First-principles data

IGZO (P2/m, no. 10), O-Sn pair (O_i–Sn_In), Ga and Zn ordered in rows, charge +1, on the In site with 6 O at 2.15 to 2.21 Å and the O site with 1 Ga at 1.94 Å and 3 In at 2.21 to 2.23 Å, atom: O with 1 O at 1.45 Å, 1 Sn at 2.06 Å and 1 In at 2.14 Å, bonded to the defect's own O
functional: PBEsol ΔSCF on r2SCAN geometries
remark: such values missed their lab check
ΔEB(O 1s) relative to the same site in the perfect lattice: 2.32 eV
O 1s XPS chemical shift vs. the mean of all oxygen sites in the defect-free crystal: 2.20 eV

tetragonal (P42/nmc) ZrO2 co-doped with La on 12.5% and Ce on 6.25% of the cation sites, with compensating vacancies on 3.12% of the O sites, relaxed lattice parameters and positions (zero stress), one Zr26La4Ce2O62 SQS, no configurational averaging
functional: r2SCAN+rVV10
remark: the tetragonal cell is distorted, and is tetragonal only on average
ρ: 6.181 g/cm³
effective polar optical phonon frequency: 242 cm-1

amorphous Si3N4 substrate covered with NH2 at 4.3 per nm² and NH at 4.3 per nm², etch step (*N)3Si(NH2) + HF(g) → (*N)3SiF + NH3(g) (HF replacing NH2), at the silicon atom originally bound to nitrogen at 1.73, 1.73, 1.79 and 1.79 Å, with the 1.73 Å bond being cleaved, 1.16 nm² slab model
functional: transition-state theory on RPBE//r2SCAN+rVV10
remark: r2SCAN+rVV10 missed its lab check on barriers; its edge-sharing tetrahedra may be unusually reactive; one patch of a glass that a learned potential made; one site of one small amorphous model; the surface is metastable, as it has a lower form
log10 of the forward rate per vacant site (s⁻¹) from the gas at a reactant partial pressure of 1 Torr and 250 °C: -3.0
log10 of the forward rate per vacant site (s⁻¹) from the gas at a reactant partial pressure of 1 Torr and 600 °C: -0.9
log10(k/s⁻¹) for barrier crossing from the adsorbed state at 25 °C: -7.2
log10(k/s⁻¹) for barrier crossing from the adsorbed state at 250 °C: 1.2
log10(k/s⁻¹) for barrier crossing from the adsorbed state at 600 °C: 5.6

anti-ThCr2Si2-type La2BiO2, relaxed using the r2SCAN functional
functional: DFT-r2SCAN
mean Fermi velocity vF: 10.1 ×10⁵ m/s

dissociation of CH3NCH2* into CH3NCH* and H* on Si-terminated hexagonal MoSi2(10-11)
functional: r2SCAN+rVV10//rev-vdW-DF2
remark: the same calculation in rev-vdW-DF2 missed its lab check
energy barrier for the surface reaction from the adsorbed initial state: 0.99 eV
TS energy vs. gas-phase reactant: -1.23 eV

amorphous SiO2 with 4.1 OH/nm², (cyclopentadienyl)tris(dimethylamido)hafnium adsorbed on a full inhibitor layer of 2,2,6,6-tetramethyl-3,5-heptanedione (enol) (bound by Hthd + OH* → C11H19O2* + H2O; 1.4 per nm²), 1.45 nm² of surface per supercell
functional: r2SCAN+rVV10
remark: one patch of a glass that a learned potential made; the reference layer relaxed to a lower form; the slab has a lower form
closest-contact distance r_min from adsorbate H to inhibitor H: 2.17 angstrom
vertical position of the precursor's Hf atom relative to the topmost non-hydrogen atom of the unperturbed layer, positive above: 0.0 angstrom
net Bader charge of the adsorbed molecule: 0.02 e

a-InGaZnO (In:Ga:Zn = 1:1:2), O atom (neighbours Ga at 1.82 Å (which has 3 O), Zn at 1.99 Å (4 O), Zn at 2.12 Å (4 O), In at 2.28 Å (6 O); 3.05 Å from the defect) at an O vacancy (charge +1; the missing O was bonded to 1 In and 2 Ga; nearest metals Ga at 1.8 Å, In at 2.3 Å, Ga at 3.0 Å, Zn at 3.1 Å and Ga at 3.4 Å)
functional: LAK on r2SCAN geometries
remark: not checked against measurements; a learned potential made the glass; it may ionize in a larger cell; this form is never the stable one in HSE06
¹⁷O isotropic hyperfine coupling constant: -49.8 MHz
¹⁷O hyperfine principal value (smallest in magnitude): -42.7 MHz
intermediate-magnitude principal value of the ¹⁷O hyperfine tensor: -42.8 MHz
principal value of A(¹⁷O) with the largest magnitude: -63.9 MHz

clean GaN (10-10), reaction NH3(g) → NH2* + H* (dissociative adsorption; NH2 goes to the Al atom and H to the N atom) at two bonded surface atoms (bare Al and bare N), slab model with a 1.32 nm² lateral cell
functional: transition-state theory on rev-vdW-DF2//r2SCAN+rVV10
remark: r2SCAN+rVV10 missed its lab check on barriers
log10(k/s⁻¹) from the adsorbed state at 700 °C: 9.8
log10(k/s⁻¹) from the adsorbed state at 900 °C: 10.4
log10(k/s⁻¹) from the adsorbed state at 1100 °C: 10.9

Si(100)-(2×1) with Cl-Si-Si-Cl surface dimers (one Cl per dimer atom), reaction HfCl4 → HfCl3* + Cl* (opening one of the surface's Si-Si bonds), 1.18 nm² of surface per supercell
functional: r2SCAN+rVV10
remark: the saddle covers only part of the step
Hf–Si separation at the saddle point for the bond that forms: 2.84 angstrom
Cl–Si separation at the saddle point for the bond that forms: 2.12 angstrom
dTS(Hf–Cl) of the bond cleaved in the reaction: 2.97 angstrom
Si-Si distance at the transition state, for a bond that the reaction breaks: 3.51 angstrom
lower bound on the imaginary frequency of the transition state: 17 cm-1

amorphous WO3 with 4.1 OH per nm² (a model of tungsten's native oxide), reaction [C4H9O3P]H* + Ru(EtCp)2 → [C4H9O3P]Ru(EtCp)* + EtCpH (Ru(EtCp)2 = bis(ethylcyclopentadienyl)ruthenium) at a full inhibitor layer of butylphosphonic acid (bound by BuPO3H2 + OH* → PC4H10O3* + H2O; 1.4 per nm²), 1.46 nm² cell
functional: optB88-vdW//r2SCAN+rVV10
remark: not checked against measurements; its electronic state is in doubt; may be too low, as electrons probably enter the slab's coarsely sampled conduction band; one patch of a glass that a learned potential made
reaction barrier from the adsorbed state: 2.32 eV

vapor-phase ligand metathesis of ZrCl4 with BH3 giving ZrHCl3 and BH2Cl
functional: collision-limit rate theory on PBE0-D3(BJ)//ωB97X-D3(BJ)
remark: not checked against measurements; no saddle was found, and the real rate may be far lower
log10 of an upper limit on the rate constant (cm³ molecule⁻¹ s⁻¹) at 100 °C in the high-pressure limit: -21.7
log10 of an upper limit on the rate constant (cm³ molecule⁻¹ s⁻¹) at 200 °C in the high-pressure limit: -18.7
log10 of an upper limit on the rate constant (cm³ molecule⁻¹ s⁻¹) at 300 °C in the high-pressure limit: -16.8
log10 of an upper limit on the rate constant (cm³ molecule⁻¹ s⁻¹) at 400 °C in the high-pressure limit: -15.4

the gas-phase dissociative ionization e⁻ + MgH(OMe) → MgH⁺ + OCH3 + 2 e⁻
functional: B2GP-PLYP-D3(BJ)//ωB97X-D3(BJ)
remark: not checked against measurements
thermochemical threshold at 0 K: 11.14 eV

4H-silicon carbide, C-B pair (C_i–B_C), 4H polytype, charge 0, spin 1/2, on the quasi-cubic site of C, about Cs symmetry, nucleus: C with 4 Si at 1.85 to 1.89 Å, 2.8 Å from the atom with the most spin, mean of 2 alike
functional: DFT-HSE06
remark: this charge is never the stable one
isotropic ¹³C hyperfine coupling constant: 18.8 MHz
anisotropic ¹³C HFC A_aniso (A∥ = A_iso + 2A_aniso): 1.81 MHz
spin-up minus spin-down electron count in the atom's Voronoi cell: 0.019 electrons
s-orbital spin population in the atom's PAW sphere: 0.003 electrons
l = 1 component of the spin population in the atom's PAW sphere: 0.008 electrons

C (Fd-3m), Be migration by the interstitial mechanism, path: the lowest for long-range travel, charge +2
functional: DFT-PBEsol
migration energy ΔEm: 1.39 eV

a-InGaZnO (In:Ga:Zn = 2:1:3), O atom (bonded to 1 In, 1 Ga and 2 Zn at 1.90 to 2.61 Å), defect-free, melt-quenched sample 1
functional: r2SCAN with semicore states
remark: such values missed their lab check; a learned potential made the glass
¹⁷O C_Q: -1.77 MHz

the gas-phase reaction CHCNH2 → CHCNH + H
functional: PBE0-D3(BJ)
heat of reaction, ΔH, at 298 K: 341.0 kJ mol⁻¹
ΔS at 298 K and 1 bar: 116 J/(mol K)

gas-phase dissociative ionization e⁻ + Ir(CO)(CNMe) → Ir(CNMe)⁺ + CO + 2 e⁻, CNMe: methyl isocyanide
functional: B2GP-PLYP-D3(BJ)//ωB97X-D3(BJ)
remark: not checked against measurements
thermochemical threshold at 0 K: 9.87 eV

monoclinic hafnium oxide (P21/c, no. 14), La-for-Hf substitution (La_Hf), charge 0, spin 1/2, about C1 symmetry, nucleus: O with 3 Hf at 2.05 to 2.14 Å, 4.93 Å from the atom with the most spin
functional: r2SCAN on HSE06 geometries
remark: in a test radical the isotropic part was over 25% off the all-electron value
¹⁷O A_iso: -3.30 MHz
axial component of the ¹⁷O hyperfine tensor, (A∥ − A_iso)/2: -3.40 MHz

Mo(acac)2 + H → Mo(acac) + H(acac) (all species adsorbed on Mo(321)), Hacac: acetylacetone (enol), acac: acetylacetonate
functional: rev-vdW-DF2
remark: a much lower path may exist; DFT didn't follow the whole path
molybdenum-oxygen distance in the activated complex (bond being broken): 2.92 angstrom
O-H separation at the saddle point for the nascent bond: 1.25 angstrom
imaginary frequency of the transition state (magnitude, rigid slab): 1219 cm-1
net charge on the adsorbate at the saddle point (Bader partitioning): -2.34 e
zero-point energy correction to the forward activation energy: -0.09 eV

gallium zinc oxide (amorphous, 2 Ga per 1 Zn), O atom (bonded to 2 Ga and 1 Zn at 1.84 to 1.95 Å), defect-free, melt-quenched sample 2
functional: HSE06 on r2SCAN geometries
remark: such values missed their lab check; a learned potential made the glass
¹⁷O C_Q: 4.59 MHz

Sb substituting for Sn in free-standing monolayer 1T-SnSe2
functional: dielectric-dependent range-separated hybrid r2SCAN
remark: such values missed their lab check
trap level Et − Ev (0/1+): 1.10 eV
trap depth Ec − Et (0/1+): 1.26 eV
(+1/0) charge transition level relative to the vacuum level: -5.95 eV
trap level Et − Ev (1-/0): 1.68 eV
trap depth Ec − Et (1-/0): 0.69 eV
(0/-1) charge transition level relative to the vacuum level: -5.37 eV

isolated neutral H–Al diatomic system, lowest state found, referenced to the free atoms
functional: scalar-relativistic CCSD(T)
remark: not checked against measurements
pair potential V(r) at r = 1.2 Å: -1.185 eV
pair potential V(r) at r = 1.3 Å: -2.171 eV

α-alumina, P-for-O substitution (P_O), Δμi = 0 for all elements, relative to the elemental phases
functional: DFT-HSE06
remark: not checked against measurements
formation energy with the Fermi level at midgap: 10.86 eV
ground-state defect charge for EF − EV = Eg/2: 0.00 e
ΔEf(q = +5) with the Fermi energy at the VBM: -5.00 eV
ΔEf(q = +4) with the Fermi energy at the VBM: -2.77 eV
ΔEf(q = +3) with the Fermi energy at the VBM: 0.15 eV
ΔEf(q = +1) with the Fermi energy at the VBM: 7.22 eV

CN adsorbed on W(110), slab area 1.14 × 10⁻¹⁴ cm² per cell
functional: rev-vdW-DF2
work function Φ at 6.1 nm⁻²: 5.17 eV
adsorbate Bader charge, averaged over the adlayer, at 6.1 adsorbates/nm²: -1.35 e
work function Φ at 7.0 nm⁻²: 5.23 eV
adsorbate Bader charge, averaged over the adlayer, at 7.0 adsorbates/nm²: -1.33 e